Formula, Symmetry, Functional, Result
CsRb2ThBr8, P2/m, r2SCAN+rVV10, formation energy from the elements -1.85 eV per atom
Na₃CmF₈, "I4/mmm, #139", r2SCAN meta-GGA, "CIE L* 32; CIELAB a* (+ red, − green) 2; CIE 1976 b* coordinate -4; C*ab 5"
stannite CuZn2GaSe4, I-42m, r2SCAN meta-GGA, elastic stiffness C11 93.0 GPa; elastic stiffness C12 54.2 GPa; elastic stiffness C13 54.6 GPa; elastic stiffness C33 93.5 GPa; elastic stiffness C44 42.6 GPa; elastic stiffness C66 43.0 GPa
Tl2UI4Br2, C2/m, r2SCAN+U, dNN(U–Br) 2.74 angstrom; dNN(U–I) 3.04 angstrom; dNN(Tl–Br) 3.50 angstrom